Calculated properties

crystal & space group & case & method & result \\
\hline
RuFe₂Pt & P4/mmm & +1% (001) biaxial strain & r²SCAN & calculated band gap 0.00 eV \\
Y₃AlO₆ & Cm & - & MACE-MPA-0+D3(BJ) (machine-learned potential) & volume 14.4 Å³/atom \\